First-principles data

RPBE gives Br2 adsorbed on Ir(111), with a quarter layer of O in fcc hollows (2×2) (coverage 0.98 per nm², intact) (remark: at best metastable, as a reacted form is lower in r2SCAN+rVV10) a shortest bond length between an Br atom of the adsorbate and an Ir atom of the surface of 2.52 Å. r²SCAN-D4//PBE0-D3(BJ) predicts that the gas-phase reaction Rh(iPr-amd)(CO)2 → Rh(CO)2 + iPr-amd (iPr-amd: N,N'-diisopropylacetamidinato) (remark: not checked against measurements) has a reaction enthalpy for bond cleavage at 298 K of 383.0 kJ/mol. HSE06 gives a Cr_Hf center in m-HfO2 (charge +1, spin 1/2, about C1 symmetry, nucleus: Hf with 7 O at 2.02 to 2.25 Å, 3.1 Å from the atom with the most spin) (remark: hardly checked against measurements for such a metal; the isotropic part lacks core polarization) a ¹⁷⁷Hf A-tensor eigenvalue of smallest magnitude of 29.3 MHz, a hafnium-177 hyperfine interaction tensor eigenvalue with the middle absolute value of 30.4 MHz and a ¹⁷⁷Hf principal hyperfine coupling constant (largest in magnitude) of 35.4 MHz. optB88-vdW//rev-vdW-DF2 predicts that the reaction Si2H6* → SiH3SiH2* + H* on Si-terminated CoSi2(111) precovered with 3.6 CO per nm² (slab area 1.12 × 10⁻¹⁴ cm² per cell) (remark: the same calculation in rev-vdW-DF2 missed its lab check on clean surfaces' barriers) has a transition-state energy relative to the adsorbed reactant of 0.64 eV, a reverse barrier height, E_b,rev, from products at infinite separation on the surface of 1.07 eV and a transition-state energy referenced to the vapour-phase reactant of 0.13 eV. r2SCAN gives a Ga atom (bonded to 4 O; 3.52 Å from the defect) at interstitial H (charge +1; as a hydroxyl; nearest metals Ga at 2.3 Å, In at 2.4 Å, Ga at 2.5 Å, Ga at 2.8 Å and In at 3.0 Å) in amorphous indium gallium zinc oxide with an atomic ratio of In:Ga:Zn = 2:1:1 (remark: not checked against measurements; a learned potential made the glass; without the cell's charged background, about 0.2 eV higher per unit of positive charge; with the core hole its sign may differ) a Ga 1s XPS binding energy shift (initial-state approximation) referenced to the mean of all Ga sites in the defect-free film of 0.26 eV and an initial-state Ga 1s core-level shift (CLS) from the same atom's binding energy in the pristine structure of 0.02 eV. transition-state theory on optB88-vdW//r²SCAN+rVV10 gives MoCl5 adsorbed on a full inhibitor layer of benzotriazole (bound by benzotriazole → C6H5N3*; 2.0 per nm²) on pristine Mo(110) (1.54 nm² of surface per supercell) (remark: not checked against measurements; the inhibitors move aside, over an unknown barrier; with estimated vibrations) an Arrhenius activation energy for molecular desorption (400 °C) of 3.14 eV, a log10 of the rate constant for non-dissociative desorption in s⁻¹ at 250 °C of -12.3, a log10 of the rate constant for non-dissociative desorption in s⁻¹ at 400 °C of -5.5 and a log10 of the rate constant for non-dissociative desorption in s⁻¹ at 550 °C of -1.2. PBE0-D3(BJ)/SMD//B3LYP-D4 gives HF2⁻ attack on a Si(CH3)(OH)2-NHSiH3 cluster representing SiCN with Si–N bond rupture in aqueous medium (3 additional explicit water molecules, 1 M etchant, associative mechanism) (remark: this method missed its lab check; the change with temperature is unreliable; ωB97M-V's Si-N barriers are far below those from measured etch rates) a log10 of the per-bond transition state theory rate in s⁻¹ at 80 °C in 1 M etchant of 1.1. r²SCAN-D4//ωB97X-D3(BJ) gives the gas-phase dissociative electron attachment e⁻ + AlH2(OiPr) → AlH(OiPr) + H⁻ (remark: not checked against measurements) a thermodynamic threshold (T = 0 K) of 2.72 eV. rev-vdW-DF2//r²SCAN+rVV10 predicts that the reaction Cl* + H* → HCl(g) (recombinative desorption) at the two atoms of one dimer (Ge-Cl and Ge-H) on otherwise H-terminated Ge0.875Sn0.125(001)-(2×1), coherently strained to Ge (−1.9% strain) (slab model with a 2.56 nm² lateral cell) (remark: not checked against measurements; one random arrangement of the alloy) has a ΔE to the non-interacting products (reaction energy) of 1.55 eV, a ΔE_rxn (adsorbed products, before desorption) of 1.39 eV and a product desorption energy of 0.16 eV. PW6B95-D3(BJ)//ωB97X-D3(BJ) predicts that the reactant complex of the gas-phase reaction HfCpCl3 + cyclo[NHSiH2NHSiH2] → Hf(cyclo[NSiH2NHSiH2])CpCl2 + HCl (singlet; second reactant: a molecular model of a silazane ring of two Si; surface modeled: silicon nitride) (remark: not checked against measurements; a structure keeps a stray imaginary mode) has a 298 K enthalpy referenced to the isolated reactants of -66.3 kJ/mol. harmonic transition-state theory on r²SCAN+rVV10//rev-vdW-DF2 predicts that the reaction MoH* + H* → Mo* + H2* on Mo/N-terminated β-Mo2N(001) (remark: the same calculation in rev-vdW-DF2 missed its lab check on barriers; only an estimate, as no saddle converged) has a log10(k_f/s⁻¹) at 200 °C, per site at unit coverages of 3.0, a log10(k_f/s⁻¹) at 300 °C, per site at unit coverages of 4.7, a log10(k_f/s⁻¹) at 400 °C, per site at unit coverages of 6.0 and a log10 of the reverse rate constant in s⁻¹ at 300 °C, per site at unit coverages of 10.6. PBE0-D3(BJ) predicts that the gas-phase reaction Co(acac)(C2H4)2 → Co(C2H4)2 + acac (acac: acetylacetonato) (remark: not checked against measurements; a ground state's spin is unsure) has a reaction enthalpy for bond cleavage at 298 K of 335.0 kJ/mol and a ΔS_rxn at 298 K and 1 bar of 186 J/(mol K). HSE06 predicts that an N dangling bond (backed by three Ga) near the interface of Si3N4 on the polar faces of GaN (0.8 Å into the GaN from interface 2, the N face, (000-1), of GaN against Si3N4, total charge 0, reaction: N-H + H′2 → N-H′ + HH′) (remark: one path at one site in one model; an end point may not be fully relaxed; more than one step, with one saddle converged; not checked against measurements) has a transition-state energy E_TS referenced to the isolated neutral passivated dangling bond and H2(g) of 1.29 eV. ωB97M-V//ωB97X-D3(BJ) gives the product-side complex on the gas-phase silylation pathway from GaF3 + Si2H6 to Ga(SiH3)F2 + SiH3F (total electron spin 0) (remark: not checked against measurements) a 298 K enthalpy referenced to the isolated reactants of -145.0 kJ/mol. LAK + Boltzmann transport with a constant mean free path gives CuNb4Si in P4/mcc (r²SCAN geometry) (remark: the same calculation in r2SCAN missed its lab check; the mean Hall coefficient's sign depends on the scattering that is assumed; so anisotropic that a polycrystal's value can lie far from the mean) an ordinary Hall coefficient for B ∥ a and ω_cτ ≪ 1 at 295 K (R_H < 0 for electrons) of -1.82 ×10⁻¹⁰ m³/C, an ordinary Hall resistivity per unit field ρ_H/B at 295 K for weak B along c (negative for electron-like conduction) of 3.58 ×10⁻¹⁰ m³/C and an ordinary Hall effect (OHE) coefficient averaged over orientations at 295 K (weak field, negative for electrons) of -0.022 ×10⁻¹⁰ m³/C. transition-state theory on rev-vdW-DF2//r²SCAN+rVV10 predicts that the reaction [CHO2]* + Ru(tmm)(CO)3 → [CHO2]Ru(tmm)(CO)2* + CO (Ru(tmm)(CO)3 = tricarbonyl(trimethylenemethane)ruthenium) at a full inhibitor layer of HCOOH (bound by HCOOH → CHO2* + ½ H2; 5.6 per nm²), less one molecule per cell, on clean TiN(100) surface (A = 1.78 nm², P = 10 Pa) (remark: not checked against measurements; with estimated vibrations) has an Arrhenius activation energy at 250 °C, relative to the adsorbed state of 2.00 eV, a lg(k/s⁻¹) for the reaction starting from the adsorbed state, 250 °C of -6.2, a log10 k_r (reverse reaction, k_r in s⁻¹) at 250 °C of 9.6, an activation energy from the local Arrhenius slope for gaseous product desorption at 250 °C of 0.53 eV, a log10(k_des/s⁻¹) of the gaseous product at 250 °C of 10.7 and a log10 of the fraction of impinging molecules that react at 250 °C of -17.4.